formula; system; functional; remark; Δz(AlF, t = 56.03 fs) [Å]; Δz(AlF, t = 69.13 fs) [Å]; Δz(AlF, t = 82.38 fs) [Å]; Δz(AlF, t = 97.37 fs) [Å]; Δz(AlF, t = 114.3 fs) [Å]
rearranged form of amorphous Al2O3 with F, then modified (O replaced by 2 F: 0.9 per nm²); recoil ejection of AlF from the surface, kick along the outward normal to the group AlF as a whole with ligands that it shared with its neighbours, which has 3 Al-O, 1 Al-F and 1 F-Al bonds to the surface and whose Al lies 3.95 Å below the highest atom, 1.11 nm² cell at 0 K, one trajectory after a recoil of 27.5 eV; r2SCAN molecular dynamics; a learned potential made the glass; 3.54; 4.05; 4.52; 5.01; 5.54